Compound	Theory	Result
cubic VN (100)/tetragonal LaOF (001) stack	r2SCAN+rVV10	minimum interfacial distance 2.08 Å; interfacial dipole shift -0.31 eV
tetragonal BaTiO<sub>3</sub> (100)/tetragonal CaHBr (001) stack	r2SCAN+rVV10	minimum interfacial distance 3.00 Å
rhombohedral PtCoO<sub>2</sub> (0001)/monoclinic V<sub>2</sub>O<sub>5</sub> (001) stack	r2SCAN+rVV10	minimum interfacial distance 1.92 Å; interfacial dipole shift -1.61 eV
P213 CoSi(110) on F-43m BP(110)	r2SCAN+rVV10	minimum interfacial distance 1.93 Å; interfacial dipole shift -0.31 eV
P-6m2 TaN(11-20) on Pbcm CaNb2O4(010)	r2SCAN+rVV10	minimum interfacial distance 2.65 Å; interfacial dipole shift 2.27 eV
cubic Cu (100)/tetragonal Sr<sub>2</sub>ZnN<sub>2</sub> (001) stack	r2SCAN+rVV10	minimum interfacial distance 1.96 Å; interfacial dipole shift 3.41 eV
cubic LaMg (100)/tetragonal CdZnTe<sub>2</sub> (001) [zincblende (100)] stack	r2SCAN+rVV10	minimum interfacial distance 2.96 Å; interfacial dipole shift -1.85 eV
orthorhombic Pd<sub>2</sub>B (110)/hexagonal Al<sub>4</sub>SiC<sub>4</sub> (10-10) stack	r2SCAN+rVV10	minimum interfacial distance 1.51 Å; interfacial dipole shift 0.32 eV
cubic YbPd (110)/cubic Cu<sub>3</sub>TaSe<sub>4</sub> (110) stack	r2SCAN+rVV10	minimum interfacial distance 2.57 Å; interfacial dipole shift -0.32 eV
cubic HfMo<sub>2</sub> (100)/orthorhombic AlInN<sub>2</sub> (010) [wurtzite (10-10)] stack	r2SCAN+rVV10	minimum interfacial distance 1.94 Å; interfacial dipole shift -0.32 eV
cubic MgAu (110)/cubic Y<sub>2</sub>O<sub>3</sub> (110) stack	r2SCAN+rVV10	minimum interfacial distance 1.94 Å; interfacial dipole shift 1.94 eV
P6/mmm YGa2(10-11) on F-43m CdTe(110)	r2SCAN+rVV10	minimum interfacial distance 2.59 Å; interfacial dipole shift -0.13 eV
tetragonal Nb<sub>3</sub>Si (120)/cubic Si (100) stack	r2SCAN+rVV10	minimum interfacial distance 2.45 Å; interfacial dipole shift -0.33 eV
P-6m2 WC(10-10) on F-43m CdSe(100)	r2SCAN+rVV10	minimum interfacial distance 1.94 Å; interfacial dipole shift 0.98 eV
Pnma Ni3B(010) on P63/mmc LiNbO2(0001)	r2SCAN+rVV10	minimum interfacial distance 2.01 Å; interfacial dipole shift 3.03 eV
hexagonal Zr<sub>5</sub>Al<sub>3</sub>C (10-10)/tetragonal HgCdTe<sub>2</sub> (100) [zincblende (110)] stack	r2SCAN+rVV10	minimum interfacial distance 2.61 Å; interfacial dipole shift 0.29 eV